Calculated properties

r2SCAN+D3(BJ) run on hexagonal Kr (No. 194), at a pressure of 1.5 GPa finished: volume = 37 Å³ per atom
DFT (r2SCAN) run on tetragonal CoCu2Hf2IrSc2 (No. 115), under biaxial strain of +4.5% in the (100) plane, other dimensions fixed finished: mean distance to the nearest neighbour = 2.797 Å, shortest distance from Hf to its first shell of neighbours = 2.774 Å, longest distance from Hf to its first shell of neighbours = 3.431 Å